Calculated properties

With GGA-PBEsol, we obtain for a neutral N vacancy (next to 3 Mo and 3 W) in TaW4MoN6 (P-6m2) (48-atom cell) a density of states within about 0.4 eV of the Fermi level of 0.426 states/eV per atom.
With r²SCAN, we obtain for Ni_Co in Co2Ti2Y (I4/mmm) (1 in 10) a density of states within about 0.4 eV of the Fermi level of 0.759 states/eV per atom.
Calculations on CuCaO2 (Cmmm) with HSE06 yield a density of states within about 0.4 eV of the Fermi level of 0.161 states/eV per atom.
With r²SCAN+rVV10, we obtain for Ir substituting for Rh (12-fold site) in Rh3CuGa4 (C2/m) (1 in 12) a density of states within about 0.4 eV of the Fermi level of 0.288 states/eV per atom.